First-principles data

Task: estimate the vdW-DF2 result for In8Bi2AsP3 in Pm.
Answer: atomic volume 29.9 A^3/atom

Task: estimate the HSE06 hybrid DFT result for tetragonal Ba<sub>2</sub>SeH<sub>2</sub> in I4/mmm.
Answer: atomic volume 24.2 A^3/atom

Q: What does DFT (PBEsol) give for rhombohedral ZnGa<sub>2</sub>SnO<sub>6</sub> in R3 (uniaxial [11-20] strain of +2%)?
A: The atomic volume is 10.6 A^3/atom.

Q: What does r2SCAN meta-GGA give for LaTaN2O in Fmmm (+1% biaxial strain in the (100) plane)?
A: The atomic volume is 13.3 A^3/atom.